Simulation summary

| Formula | Space group | Case | Theory | Remark | Result |
|---|---|---|---|---|---|
| non-crystalline SiO2 layer over a non-crystalline InGaZnO4 underlayer | - | Ga atom (bonded to 4 O at 1.81 to 1.89 Å; 1.8 Å from the defect's centre; 4.4 Å into the amorphous InGaZnO4 from the interface) at a Ga vacancy with added 3 H (charge 0; 3.0 Å into the amorphous InGaZnO4 from the interface) in a stack | PBEsol ΔSCF on HSE06 geometries | atoms' shifts narrowly missed their lab check; one small model of the interface; includes a wider rearrangement of the stack; an unsure alignment; atoms move off their sites | core-level shift (CLS) of Ga 2p from its mean binding energy inside the pristine (defect-free) amorphous InGaZnO4 0.39 eV; initial-state part of ΔE_B(Ga 2p) w.r.t. the mean E_B of interior sites in amorphous InGaZnO4 with the defect absent 0.32 eV; core-hole screening part of the gallium 2p XPS peak shift from the mean position inside the defect-free amorphous InGaZnO4 layer 0.07 eV |
| non-crystalline HfO2 layer over a non-crystalline In3GaZn2O8 underlayer | - | O atom (bonded to 3 In at 2.17 to 2.42 Å and 1 Hf at 2.21 Å; 5.0 Å from the defect's centre; 1.1 Å into the amorphous In3GaZn2O8 from the interface) at an O vacancy (charge 0; 0.1 Å into the amorphous HfO2 from the interface) in a stack | PBEsol ΔSCF on HSE06 geometries | atoms' shifts narrowly missed their lab check; one small model of the interface | core-level shift (CLS) of O 1s from its mean binding energy inside the pristine (defect-free) amorphous In3GaZn2O8 0.05 eV; initial-state part of ΔE_B(O 1s) w.r.t. the mean E_B of interior sites in amorphous In3GaZn2O8 with the defect absent 0.31 eV; core-hole screening part of the oxygen 1s XPS peak shift from the mean position inside the defect-free amorphous In3GaZn2O8 layer -0.26 eV |
| polar orthorhombic (Pca21) Hf0.75Zr0.25O2 with Sc on 12.5% of the cation sites and compensating vacancies on 3.12% of the O sites | - | relaxed lattice parameters and positions (zero stress), one Hf21Zr7Sc4O62 SQS, no configurational averaging | HSE06 | not checked against measurements | mean high-frequency relative permittivity 4.40 |
| decomposition of AlH(CH3)2* to Al(CH3)2* + H* over Al/Co-terminated CoAl(110) in the presence of coadsorbed CO (6.6 nm⁻²) | - | lateral cell area: 0.91 nm² | optB88-vdW//rev-vdW-DF2 | the same calculation in rev-vdW-DF2 missed its lab check on clean surfaces' barriers; only an estimate, as no saddle converged | forward activation barrier from the adsorbed reactant 0.22 eV; reverse activation barrier from the separately adsorbed products 0.59 eV; E_TS relative to the gas-phase reactant -1.74 eV; ΔE_a,app (covered − clean), with gas-phase reference states 0.70 eV |
| Si | No. 227 | interstitial Ge at the perfect 60° dislocation, Burgers vector 1/2⟨110⟩, line along ⟨110⟩, glide plane (111), core structure: glide set, with a 5/7 ring and its core atoms paired along the line, one defect per 15.4 Å of line | r²SCAN | not checked against measurements | charge transition level ε(+2/0) in the bulk, relative to the VBM 0.42 eV |
| reactant-side complex (gas-phase protolysis, RhCl(CO)2 + CH3CH2OH → Rh(CH3CH2O)(CO)2 + HCl) | - | singlet state | PW6B95-D3(BJ)//ωB97X-D3(BJ) | not checked against measurements | enthalpy relative to the separated reactants at 298 K -116.8 kJ mol⁻¹ |
| hydroxylated anatase TiO2(001), with 4.7 terminal OH per nm² | - | surface Ti atom (bonded to 6 O; 1.5 Å below the adsorbate-free surface's top heavy atom) beside intact adsorbed HfI4, coverage 0.78 per nm² | r2SCAN ΔSCF on r2SCAN+rVV10 geometries | its lab check passed, but had no case like this; the real surface's full reconstruction is left out; less sure for a transition metal in a compound | Ti 2p3/2 initial-state shift vs. the substrate line 0.37 eV |
| Si dangling bond with two Si and one O back-bonds near the SiO2/Si(001) interface (model 3) | - | 0.7 Å into the Si from interface 2, total charge +1, reaction: Si-H + H in a bond of the channel → bare Si + H2 | HSE06 | one path at one site in one model; the H2 is bound to the site; this method missed its lab check | energy of the initial state with respect to a lone neutral dangling bond, a free H2 molecule and a hole at the Si VBM -0.47 eV; ΔE_TS relative to a lone neutral dangling bond, H2 gas and a hole at E_v of Si 0.64 eV; E_final − [E(isolated DB⁰) + E(H2, gas) + E(h⁺ at Si VBM)] -0.09 eV |